Simulation summary

| Formula | Space group | Functional | Remark | Lowest zone-centre optic mode frequency (negative when imaginary) [cm-1] |
|---|---|---|---|---|
| cubic Cr₃Si | Fm3̄m | LDA | doubtful | 171.6 |